DFT results

| formula | system | functional | remark | result |
|---|---|---|---|---|
| gallium zinc oxide (amorphous, 1 Ga per 5 Zn) | O atom (bonded to 1 Ga and 2 Zn at 1.83 to 2.00 Å), defect-free, quenched sample 7 | DFT-r2SCAN | such values missed their lab check; a learned potential made the glass | quadrupole coupling C_Q of ¹⁷O -1.85 MHz; field-gradient asymmetry η 0.87 |
| amorphous In-Ga-Zn oxide (In:Ga:Zn = 1:4:1) | O atom (bonded to 1 In and 2 Ga; 3.08 Å from the defect) at an O vacancy holding one H (charge -1; as H on metal; the missing O was bonded to 3 Ga and 1 Zn; nearest metals Ga at 1.5 Å, Ga at 1.8 Å, Zn at 2.2 Å, Ga at 2.4 Å and Zn at 3.4 Å) | DFT-r2SCAN | such values missed their lab check; a learned potential made the glass; it may ionize in a larger cell; metals trap two of the electrons, and in HSE06 such forms are almost never as stable as charge +1 | quadrupole coupling C_Q of ¹⁷O 5.26 MHz; field-gradient asymmetry η 0.26 |
| amorphous mixed oxide of indium, gallium and zinc in the atomic proportions 4:1:1 | O atom (bonded to 2 Ga and 1 Zn at 1.85 to 1.86 Å), defect-free, quenched sample 7 | HSE06 on r2SCAN geometries | such values missed their lab check; a learned potential made the glass | quadrupole coupling C_Q of ¹⁷O 5.11 MHz |
| amorphous mixed oxide of indium, gallium and zinc in the atomic proportions 3:1:1 | O atom (bonded to 1 In, 1 Ga and 1 Zn; 3.59 Å from the defect) at an O vacancy with one H 2.7 Å away (charge -1; as H on metal; the missing O was bonded to 4 In; the metals nearest to the vacant site are In at 1.9 Å, In at 2.3 Å, In at 2.6 Å, In at 2.7 Å and In at 2.8 Å) | DFT-r2SCAN | such values missed their lab check; a learned potential made the glass; it may ionize in a larger cell; metals trap two of the electrons, and in HSE06 such forms are almost never as stable as charge +1 | quadrupole coupling C_Q of ¹⁷O 5.38 MHz; field-gradient asymmetry η 0.33 |
| amorphous In-Zn oxide (In:Zn = 1:3) | O atom (bonded to 3 In and 1 Zn; 2.78 Å from the defect) at interstitial H (charge -1; as a hydroxyl; nearest metals In at 2.4 Å, In at 2.5 Å, Zn at 2.6 Å, Zn at 2.8 Å and In at 3.0 Å) | DFT-r2SCAN | such values missed their lab check; a learned potential made the glass; it may ionize in a larger cell; metals trap two of the electrons, and in HSE06 such forms are almost never as stable as charge +1 | quadrupole coupling C_Q of ¹⁷O 4.26 MHz; field-gradient asymmetry η 0.58 |
| amorphous mixed oxide of indium, gallium and zinc in the atomic proportions 3:2:1 | O atom (bonded to 2 In and 1 Ga; 3.00 Å from the defect) at an O vacancy holding two H (charge +2; as one H on metal and a hydroxyl; the missing O was bonded to 3 In and 1 Ga; nearest metals In at 2.1 Å, In at 2.2 Å, Ga at 2.4 Å, In at 2.4 Å and Ga at 3.7 Å) | LAK on r2SCAN geometries | such values missed their lab check; a learned potential made the glass | quadrupole coupling C_Q of ¹⁷O 4.74 MHz |
| amorphous mixed oxide of indium, gallium and zinc in the atomic proportions 1:2:1 | O atom (bonded to 1 In and 2 Ga at 1.84 to 2.18 Å), defect-free, quenched sample 7 | HSE06 on r2SCAN geometries | such values missed their lab check; a learned potential made the glass | quadrupole coupling C_Q of ¹⁷O 5.01 MHz |
| amorphous In-Ga oxide (In:Ga = 1:1) | O atom (bonded to 2 In and 2 Ga at 1.82 to 2.20 Å), defect-free, quenched sample 8 | HSE06 on r2SCAN geometries | such values missed their lab check; a learned potential made the glass | quadrupole coupling C_Q of ¹⁷O -2.20 MHz |
| amorphous mixed oxide of indium, gallium and zinc in the atomic proportions 5:1:6 | O atom (bonded to 2 In and 1 Zn; 3.59 Å from the defect) at an O vacancy (charge 0; the missing O was bonded to 1 In and 3 Zn; nearest metals In at 1.8 Å, Zn at 1.9 Å, Zn at 2.1 Å, Zn at 2.7 Å and Zn at 3.7 Å) | LAK on r2SCAN geometries | such values missed their lab check; a learned potential made the glass | quadrupole coupling C_Q of ¹⁷O 3.06 MHz |
| amorphous mixed oxide of indium, gallium and zinc in the atomic proportions 2:3:1 | O atom (bonded to 2 In and 2 Ga; 2.63 Å from the defect) at an O vacancy holding one H (charge -1; as H on metal; the missing O was bonded to 2 In and 2 Ga; nearest metals Ga at 1.8 Å, In at 2.4 Å, Ga at 2.5 Å, In at 3.1 Å and In at 3.3 Å) | DFT-r2SCAN | such values missed their lab check; a learned potential made the glass; it may ionize in a larger cell; metals trap two of the electrons, and in HSE06 such forms are almost never as stable as charge +1 | quadrupole coupling C_Q of ¹⁷O -2.68 MHz; field-gradient asymmetry η 0.60 |
| amorphous In-Ga oxide (In:Ga = 3:1) | O atom (bonded to 3 In; to 4 In without the defect; 2.44 Å from the defect) at an O vacancy (charge 0; the missing O was bonded to 3 In; nearest metals In at 1.6 Å, In at 1.8 Å, In at 2.3 Å, Ga at 3.6 Å and In at 3.8 Å) | LAK on r2SCAN geometries | such values missed their lab check; a learned potential made the glass | quadrupole coupling C_Q of ¹⁷O 4.21 MHz |
| amorphous In-Ga oxide (In:Ga = 1:5) | O atom (bonded to 3 Ga; 3.78 Å from the defect) at an O vacancy (charge +2; the missing O was bonded to 3 Ga; nearest metals Ga at 1.4 Å, Ga at 2.2 Å, Ga at 2.4 Å, Ga at 3.4 Å and Ga at 3.5 Å) | DFT-r2SCAN | such values missed their lab check; a learned potential made the glass; the structure isn't a minimum in HSE06; includes a lasting rearrangement of the glass | quadrupole coupling C_Q of ¹⁷O 5.34 MHz; field-gradient asymmetry η 0.58 |
| indium gallium oxide (amorphous, 1 In per 2 Ga) | O atom (bonded to 2 In and 1 Ga; 3.92 Å from the defect) at interstitial H (charge +1; as a hydroxyl; nearest metals Ga at 2.3 Å, Ga at 2.4 Å, In at 2.5 Å, Ga at 3.0 Å and In at 3.0 Å) | DFT-r2SCAN | such values missed their lab check; a learned potential made the glass; the sign means little, as η is near 1 | quadrupole coupling C_Q of ¹⁷O 4.14 MHz; field-gradient asymmetry η 0.94 |
| amorphous Ga-Zn oxide (Ga:Zn = 1:2) | O atom (bonded to 1 Ga and 3 Zn; 3.72 Å from the defect) at an O vacancy holding one H (charge -1; as H on metal; the missing O was bonded to 1 Ga and 3 Zn; nearest metals Zn at 1.7 Å, Ga at 1.9 Å, Zn at 1.9 Å, Zn at 2.0 Å and Zn at 3.5 Å) | DFT-r2SCAN | such values missed their lab check; a learned potential made the glass; it may ionize in a larger cell; metals trap two of the electrons, and in HSE06 such forms are almost never as stable as charge +1 | quadrupole coupling C_Q of ¹⁷O -2.86 MHz; field-gradient asymmetry η 0.76 |
| gallium zinc oxide (amorphous, 2 Ga per 1 Zn) | O atom (bonded to 2 Ga and 1 Zn; 2.87 Å from the defect) at interstitial H (charge +1; as a hydroxyl; nearest metals Ga at 2.4 Å, Ga at 2.5 Å, Zn at 2.5 Å, Ga at 2.6 Å and Ga at 3.4 Å) | LAK on r2SCAN geometries | such values missed their lab check; a learned potential made the glass; includes a lasting rearrangement of the glass | quadrupole coupling C_Q of ¹⁷O 5.43 MHz |
| indium zinc oxide (amorphous, 2 In per 1 Zn) | O atom (bonded to 4 In at 2.13 to 2.41 Å) (the higher in coupling of 2 such), defect-free, quenched sample 7 | HSE06 on r2SCAN geometries | such values missed their lab check; a learned potential made the glass | quadrupole coupling C_Q of ¹⁷O 1.99 MHz |